Simulation summary

Li2Pb (space group Fm-3m, No. 225) | PBEsol | lowest zone-center optical phonon frequency (negative if imaginary) 261.1 cm-1
BiSbS3, freestanding sheet, ΔL/L0 = +1.5% along the in-plane direction orthogonal to a shortest lattice vector, other dimensions clamped | r²SCAN | computed minimum direct energy gap 1.441 eV
Zr3CN (space group R3c, No. 161) | PET-OMat-S (machine-learned potential) | elastic stiffness c44 95.53 GPa | ν_VRH 0.269 | isotropic aggregate VP 6.773 km s⁻¹ | aggregate shear-wave velocity VS 3.809 km s⁻¹ | ΘD (elastic) 511.9 K
Mn2Fe2CoNi3 (space group P4mm, No. 99), biaxially strained by +1.5% in the (001) plane | PBEsol | computed electronic band gap 0.00 eV